DFT results

SevenNet-0 (machine-learned potential) predicts that Cs$_{2}$LiLaI$_{6}$ (Fm$\bar{3}$m) has an energy of formation of -1.63 eV per atom.

r²SCAN gives RhCu (Pmma) (remark: doubtful: it includes the strain energy of another functional's geometry) an energy of formation of 0.10 eV per atom.

PBE+U predicts that GdCoAl$_{4}$ (Pmma) has an energy of formation of -0.51 eV per atom.

PBEsol predicts that TaVN$_{2}$ (Imm2) (remark: doubtful: it includes the strain energy of another functional's geometry) has an energy of formation of -1.30 eV per atom.

revPBE predicts that WMoN2 (P3m1) has an energy of formation of -0.20 eV per atom.

PBE predicts that TiNbO$_{4}$ (Pmn2$_{1}$) has an energy of formation of -2.78 eV per atom.

MACE-MPA-0 (machine-learned potential) gives Ta$_{3}$W$_{2}$N$_{5}$ (Amm2) an energy of formation of -0.74 eV per atom.

As measured, Nb2O5 (phase not stated) has a formation enthalpy of -1903.3 kJ/mol. PBE+D2 gives Nb2O5 (Pmmn) (remark: doubtful: it includes the strain energy of another functional's geometry) an energy of formation of -2.66 eV per atom.

LDA gives Ga$_{2}$InAlAs$_{4}$ (P3m1) an energy of formation of -0.30 eV per atom.

MACE-MPA-0 (machine-learned potential) predicts that PbGeSi$_{2}$N$_{4}$O$_{2}$ (P1) has an energy of formation of -0.87 eV per atom.

PET-OMAD-S (machine-learned potential) gives Ge$_{3}$Se$_{2}$Te (Immm) an energy of formation of -0.17 eV per atom.

optB88-vdW gives YPd4B (P6/mmm) (remark: doubtful: it includes the strain energy of another functional's geometry) an energy of formation of -0.61 eV per atom.

Measurements on Y2WO6 (P2/c) find a formation enthalpy of -3.373 eV/atom. r²SCAN gives Y$_{2}$WO$_{6}$ (Cmce) an energy of formation of -3.21 eV per atom.

r²SCAN gives CoMg$_{3}$O$_{4}$ (Pm) (remark: doubtful: it includes the strain energy of another functional's geometry) an energy of formation of -2.41 eV per atom.

PBE+U gives AgMnZrO$_{4}$ (Imma) an energy of formation of -2.35 eV per atom.

PBE predicts that ZrHfSi2 (Pm) (remark: doubtful: it includes the strain energy of another functional's geometry) has an energy of formation of -0.90 eV per atom.